Calculated properties

Calculations on TiIrPd (Cmcm) with r2SCAN yield a states at Fermi level with spin-orbit coupling of 0.66 per eV per atom.
With r2SCAN, we obtain for RhCu6Au2 (P6/mmm) a states at Fermi level with spin-orbit coupling of 0.41 per eV per atom.
Calculations on L12 YbPd3 with r2SCAN yield a states at Fermi level with spin-orbit coupling of 1.72 per eV per atom.
With r2SCAN, we obtain for WCoP (P21/m) a states at Fermi level with spin-orbit coupling of 0.40 per eV per atom and a cohesive energy with spin-orbit coupling of 5.54 eV/atom.
With r²SCAN+rVV10, we obtain for Sr3Sb2O (Cmcm) a states at Fermi level with spin-orbit coupling of 0.16 per eV per atom.
With r2SCAN, we obtain for SmIr3B2 (P6/mmm) a states at Fermi level with spin-orbit coupling of 0.32 per eV per atom.
With r2SCAN, we obtain for HfAu5 (C2/m) a states at Fermi level with spin-orbit coupling of 0.43 per eV per atom.
Calculations on Bi2CuS4 (Pnma) with r²SCAN+rVV10 yield a states at Fermi level with spin-orbit coupling of 0.60 per eV per atom.
With r2SCAN, we obtain for PdCuSn2 (P-3m1) a states at Fermi level with spin-orbit coupling of 0.31 per eV per atom.
With r2SCAN, we obtain for Ag3Sc2SnSe6 (C2/m) a states at Fermi level with spin-orbit coupling of 0.18 per eV per atom.
Calculations on K3Cu2PuCl9 (C2/m) with r²SCAN+U+rVV10 yield a states at Fermi level with spin-orbit coupling of 0.37 per eV per atom.
With r2SCAN, we obtain for TiIr7 (Fm-3m) a states at Fermi level with spin-orbit coupling of 0.62 per eV per atom and a cohesive energy with spin-orbit coupling of 6.58 eV/atom.
Calculations on AuZnIn2 (Amm2) with r2SCAN yield a states at Fermi level with spin-orbit coupling of 0.30 per eV per atom.
Calculations on Pu2O2Cl (P-3m1) with r2SCAN yield a states at Fermi level with spin-orbit coupling of 0.90 per eV per atom.
Calculations on Ta10Ge6B (P-31m) with r2SCAN yield a states at Fermi level with spin-orbit coupling of 0.38 per eV per atom.
With r2SCAN, we obtain for La2Rh3IrSi4 (P-4m2) a states at Fermi level with spin-orbit coupling of 0.47 per eV per atom and a cohesive energy with spin-orbit coupling of 5.97 eV/atom.